Simulation summary

Formula & System & Functional & Remark & E_f (vs. CH4(g), H2(g)) [eV] & Change in adsorption energy relative to the clean surface (positive = weaker binding) [eV] \\
\hline
C2 on N-precovered Ru(0001) (5.9 N/nm²) & supercell area of 1.02 nm² & optB88-vdW//rev-vdW-DF2 & the same calculation in rev-vdW-DF2 missed its lab check on clean surfaces; the layer rearranges into a higher form than its reference, and a lower one may exist & 3.89 & 0.85 \\